Computed values

With optPBE-vdW, we obtain for Pt3SSe5 [P3m1] a formation energy of -0.38 eV per atom.